Calculated properties

optB88-vdW//r²SCAN+rVV10 gives the reaction N-H* + Ru(EtCp)(dmpd) → N-Ru(dmpd)* + EtCpH (Ru(EtCp)(dmpd) = (2,4-dimethylpentadienyl)(ethylcyclopentadienyl)ruthenium) at a full inhibitor layer of acetylacetone (enol) (bound by Hacac + NH2* → C5H7O2* + NH3; 3.4 per nm²), less one molecule per cell, on amorphous Si₃N₄ film surface with NH₂ and NH site densities of 4.3 and 4.3 nm⁻², respectively (supercell area of 1.16 nm²) (remark: not checked against measurements; a spectator ligand has slipped on or left its metal; crowded by its periodic images; its edge-sharing tetrahedra may be unusually reactive; one patch of a glass that a learned potential made; the slab has a lower form) an activation barrier (from the adsorbed state) of 3.40 eV. r²SCAN+rVV10 predicts that the reaction C5H7O2* + H2O → Hacac + OH* at a full inhibitor layer of acetylacetone (enol) (bound by Hacac → C5H7O2* + ½ H2; 2.7 per nm²) on W(110) (clean surface) (supercell area of 1.48 nm²) (remark: this method missed its lab check on layers' densities and losses) has an activation barrier (from the adsorbed state) of 0.55 eV, a transition-state energy (relative to the separated reactants) of 0.13 eV, a reaction energy (from the separated reactants to the adsorbed products) of 0.06 eV, a reaction energy (from the separated reactants to the separated products) of 2.45 eV, a reaction energy (from the separated reactants to the separated products, with the surface annealed) of 1.88 eV and a desorption energy of the gaseous product of 2.38 eV. RPBE//r²SCAN+rVV10 predicts that the reaction Ge (second layer) + Si (top layer) → Ge (top layer) + Si (second layer) (direct exchange between the top two layers; the two bonded atoms swap places directly, with no adatom or vacancy to help) on biaxially strained H-covered Si(001)-(2×1), ε = −1.5% (surface supercell of 2.29 nm²) (remark: not checked against measurements; a spin crossing wasn't calculated; a structure isn't fully relaxed; its electronic state is in doubt) has an activation barrier of 3.18 eV and a reverse barrier of 3.11 eV. r²SCAN+rVV10 predicts that the reaction O-H* + Al(iBu)3 → O-Al(iBu)2* + isobutane (Al(iBu)3 = triisobutylaluminium) on methylated amorphous SiO2 (a model of SiOCH), with 2.8 Si-CH3 and 1.4 OH per nm² (1.45 nm² cell) (remark: this method missed its lab check on barriers; crowded by its periodic images; one patch of a glass that a learned potential made; the slab may have a lower form) has an activation barrier (from the adsorbed state) of 0.30 eV. optB88-vdW//r²SCAN+rVV10 gives the reaction OH* + Hacac → acac* + H2O (Hacac = acetylacetone (enol)) on native cobalt oxide, modelled as wurtzite CoO(0001) with 5.7 bridging OH/nm² (supercell area of 1.40 nm²) (remark: r2SCAN+rVV10 missed its lab check on barriers; this method nearly closes the oxide's gap) an activation barrier (from the adsorbed state) of 0.14 eV and a transition-state energy (relative to the separated reactants) of -0.66 eV. rev-vdW-DF2//r²SCAN+rVV10 gives the etch step *Ru + *OH + HBr(g) → *Ru-Br + H2O(g) (HBr turning OH into H2O; once the site has reacted with 1 HBr) on Ru(0001), with a quarter layer of O in hcp hollows (2×2) (cell area 1.01 nm²) (remark: not checked against measurements; a barrierless path may exist; a higher saddle may lie on the way; a lower path may exist; the reference surface relaxed to a lower form; the saddle covers only a later part of the step; the saddle may be that of another motion) an activation barrier (from the start of the path) of 0.01 eV and a transition-state energy (relative to the separated reactants) of -1.30 eV. HSE06-D3(BJ)//r²SCAN+rVV10 predicts that the reaction PH3(g) + H* → PH2* + H2(g) (exchange with a surface group; the two bonds swap partners) at a surface Si atom on biaxially strained H-covered Si(001)-(2×1), ε = −1.5% (surface supercell of 2.29 nm²) (remark: not checked against measurements) has an activation barrier (from the adsorbed state) of 2.15 eV, a transition-state energy (relative to the separated reactants) of 1.86 eV, a reverse barrier (from the adsorbed products) of 2.27 eV and an overall barrier (largest rise from any state to a later one, desorption included) of 2.15 eV. RPBE//r²SCAN+rVV10 predicts that the etch step SF6(g) → 3 F (each on 2 Ag) + SF3 (near the surface, with no covalent bond to it), where the SF3 is held as a cation (SF6 breaking its S-F bond) on clean Ag(111) slab (cell area 1.15 nm²) (remark: not checked against measurements; a structure isn't fully relaxed) has an activation barrier (from the adsorbed state) of 0.41 eV, a transition-state energy (relative to the separated reactants) of 0.58 eV, a reverse barrier of 1.33 eV and an overall barrier (largest rise from any state to a later one) of 0.58 eV. HSE06-D3(BJ)//r²SCAN+rVV10 predicts that the reaction Ru(CO)3(tmm·H)* + H2 → Ru(CO)2(tmm·H)(H2)* + CO on O-Ru(CO)₃(tmm·H)* on amorphous TiO₂ (4.1 OH nm⁻²) formed by chemisorption of Ru(tmm)(CO)₃ at a surface O-H site (supercell area of 1.46 nm²) (remark: not checked against measurements; a lower path may exist; one patch of a glass that a learned potential made) has an activation barrier (from the adsorbed state) of 1.43 eV and a transition-state energy (relative to the separated reactants) of 1.33 eV. rev-vdW-DF2//r²SCAN+rVV10 gives the reaction H* + H* → H2(g) (recombinative desorption) at neighbouring atoms of two dimers in one row (Ge-H and Ge-H) on otherwise clean Ge(001)-2×1 having one As atom as dimer partner of the first atom (surface supercell of 2.56 nm²) (remark: r2SCAN+rVV10 missed its lab check on barriers) an activation barrier of 1.32 eV and a reverse barrier (from the adsorbed products) of 0.49 eV. HSE06-D3(BJ)//r²SCAN+rVV10 predicts that the reaction CH3* + H* → CH4(g) (recombinative desorption) at two neighbouring top atoms (Ga-CH3 and Ga-H) on otherwise H-covered GaN(0001), with one Sc atom in the nearest like top site that isn't bonded to the site (H on three top atoms in four, 1.05 nm² cell) (remark: r2SCAN+rVV10 missed its lab check on barriers; the surface rearranged as it relaxed) has an activation barrier of 3.56 eV and a reverse barrier (from the adsorbed products) of 0.55 eV. r²SCAN+rVV10 predicts that the ligand transfer F* + SiCl2(CH3)2 → Cl* + SiFCl(CH3)2, which hands Cl to a top Zr atom (originally bonded to 5 F and 3 O) on fluorinated m-ZrO₂(1̄11) with 18.0 F/nm² (cell area 1.33 nm²) (remark: this method missed its lab check on barriers; the starting site has a lower form; the surface is metastable, as it has a lower form) has an activation barrier (from the adsorbed state) of 1.09 eV, a transition-state energy (relative to the separated reactants) of 0.54 eV and a reverse barrier (from the adsorbed products) of 1.03 eV. ωB97M-V//r²SCAN+rVV10 gives the reaction SiH4(g) + Cl* → SiH3* + HCl(g) (exchange with a surface group; the two bonds swap partners) at a surface Ge atom on Ge(001)-(2×1)-Cl surface (surface supercell of 2.56 nm²) (remark: not checked against measurements) an activation barrier (from the adsorbed state) of 1.66 eV, a transition-state energy (relative to the separated reactants) of 1.48 eV, a reverse barrier (from the adsorbed products) of 1.55 eV and an overall barrier (largest rise from any state to a later one, desorption included) of 1.66 eV. r²SCAN+rVV10 predicts that the reaction HfCp2Me2 → Hf(C5H5)2Me* + Me* (HfCp2Me2 = bis(cyclopentadienyl)dimethylhafnium) on OH-terminated amorphous Ta₂O₅ (4.7 OH nm⁻²) (supercell area of 1.27 nm²) (remark: this method missed its lab check on barriers; one patch of a glass that a learned potential made; the slab has a lower form) has an activation barrier (from the adsorbed state) of 0.79 eV and a transition-state energy (relative to the separated reactants) of -0.60 eV. RPBE//r²SCAN+rVV10 gives the reaction SiH2* → SiH* + H* (decomposition of an adsorbed fragment; the group's H moves to a surface Si atom that is bonded to its site) bridging neighbouring atoms of two dimers in one row (Si and Si) on otherwise clean Si(001)-2×1, with one P atom just under the site (2.36 nm² cell) (remark: r2SCAN+rVV10 missed its lab check on barriers) an activation barrier of 0.79 eV and a reverse barrier of 0.72 eV. rev-vdW-DF2//r²SCAN+rVV10 gives the reaction Hf(NMe2)4 → C8H23HfN4* + H* (by C-H scission; Hf(NMe2)4 = tetrakis(dimethylamido)hafnium) on disordered RuO₂ on Ru(0001) with an OH density of 3.8 nm⁻² (ruthenium native-oxide model) (supercell area of 1.57 nm²) (remark: r2SCAN+rVV10 missed its lab check on barriers; a structure isn't fully relaxed; includes a change of the surface's moments; includes a rearrangement of the surface; its electronic state is in doubt; one patch of a glass that a learned potential made) an activation barrier (from the adsorbed state) of 0.98 eV. RPBE//r²SCAN+rVV10 predicts that the reaction H* + H* → H2(g) (recombinative desorption) at neighbouring atoms of two dimers in one row (Ge-H and Ge-H) on otherwise clean Ge(001)-2×1, with one Sn atom as the first atom's partner in its dimer (2.56 nm² cell) (remark: r2SCAN+rVV10 missed its lab check on barriers) has an activation barrier of 1.34 eV and a reverse barrier (from the adsorbed products) of 0.80 eV. HSE06-D3(BJ)//r²SCAN+rVV10 predicts that the reaction Hf(MeCp)2Me(OMe) → Hf(MeCp)2(OMe)* + Me* (Hf(MeCp)2Me(OMe) = methoxo(methyl)bis(methylcyclopentadienyl)hafnium) on Cu₂O(100) with a bridging OH density of 5.6 nm⁻², as a model of the native oxide on Cu (supercell area of 1.43 nm²) (remark: r2SCAN+rVV10 missed its lab check on barriers) has an activation barrier (from the adsorbed state) of 1.12 eV and a transition-state energy (relative to the separated reactants) of -0.21 eV. r²SCAN+rVV10 gives the reaction C5HF6O2* + H* → Hhfac at a full inhibitor layer of hexafluoroacetylacetone (enol) (bound by Hhfac + OH* → C5HO2F6* + H2O; 2.5 per nm²) on OH-terminated amorphous HfO₂ (6.7 OH nm⁻²) (supercell area of 1.19 nm²) (remark: this method missed its lab check on layers' densities and losses; one patch of a glass that a learned potential made) an activation barrier of 1.75 eV, a reaction energy (to the adsorbed products) of 1.73 eV, a reaction energy (to the separated products) of 2.43 eV and a desorption energy of the gaseous product of 0.70 eV. rev-vdW-DF2//r²SCAN+rVV10 predicts that the reaction OH* + BuSH → SBu* + H2O (BuSH = butanethiol) on amorphous InGaZnO4 with 6.9 OH per nm² (1.16 nm² cell) (remark: r2SCAN+rVV10 missed its lab check on barriers; one patch of a glass that a learned potential made; the slab has a lower form) has an activation barrier (from the adsorbed state) of 0.30 eV and a transition-state energy (relative to the separated reactants) of -0.54 eV. rev-vdW-DF2//r²SCAN+rVV10 gives the reaction O-H* + Hf(NMe2)4 → O-Hf(NMe2)3* + HNMe2 (Hf(NMe2)4 = tetrakis(dimethylamido)hafnium) at a full inhibitor layer of trimethoxy(propyl)silane (bound by Si(nPr)(OMe)3 + H* → SiC5H13O2* + CH4O; 2.0 per nm²) on amorphous WO₃ with 4.1 OH/nm² (model of the native oxide on W) (supercell area of 1.46 nm²) (remark: not checked against measurements; from a constrained structure, not a true saddle; its electronic state is in doubt; one patch of a glass that a learned potential made) an activation barrier (from the adsorbed state) of 1.22 eV. HSE06-D3(BJ)//r²SCAN+rVV10 predicts that the etch step *In + *PH2 + HCl(g) → *In-Cl + PH3(g) (HCl turning PH2 into PH3; once the site has reacted with 2 HCl) on clean InP(110) (cell area 1.47 nm²) (remark: not checked against measurements; a higher saddle may lie on the way; the barrier may be largely the molecule's release from another site; the reference surface relaxed to a lower form) has an activation barrier (from the adsorbed state) of 0.71 eV, a transition-state energy (relative to the separated reactants) of -0.03 eV and a reverse barrier (from the adsorbed products) of 0.35 eV. rev-vdW-DF2//r²SCAN+rVV10 gives the reaction C4H4N* + H2 → pyrrole + H* at a full inhibitor layer of pyrrole (bound by pyrrole + OH* → C4H4N* + H2O; 2.7 per nm²) on amorphous Al2O3 with 7.2 OH per nm² (1.11 nm² cell) (remark: r2SCAN+rVV10 missed its lab check on layers' densities and losses; a higher saddle may lie on the way; one patch of a glass that a learned potential made; the slab has a lower form) an activation barrier (from the adsorbed state) of 1.77 eV and a transition-state energy (relative to the separated reactants) of 1.67 eV. HSE06-D3(BJ)//r²SCAN+rVV10 predicts that the reaction N-H* + SiH4 → N-SiH3* + H2 on amorphous Si2N2O with 1.7 NH2, 3.4 OH and 3.4 NH per nm² (1.18 nm² cell) (remark: r2SCAN+rVV10 missed its lab check on barriers; its edge-sharing tetrahedra may be unusually reactive; one patch of a glass that a learned potential made; the slab has a lower form) has an activation barrier (from the adsorbed state) of 1.51 eV and a transition-state energy (relative to the separated reactants) of 1.16 eV.